First-principles data

Crystal & Case & Functional & Remark & Shortest bond length between an O atom of the adsorbate and an Ru atom of the surface [Å] \\
\hline
O atom adsorbed on bare RuO2(110) & coverage 0.85 per nm² & rev-vdW-DF2 & may include a change of the slab's magnetic state & 1.71 \\